Calculations on Se on Si's site in diamond cubic Si (space group Fd-3m) (in its lowest form at each charge) with HSE06 hybrid DFT yield an isotropic principal value of the elastic dipole (positive if it expands the crystal) (charge +2, Fermi level at the valence band top) of 3.4 eV.
Calculations on Cu on C's site in C (space group Fd-3m) (in its lowest form at each charge) with r2SCAN meta-GGA yield an isotropic principal value of the elastic dipole (positive if it expands the crystal) (charge 0) of 25.4 eV.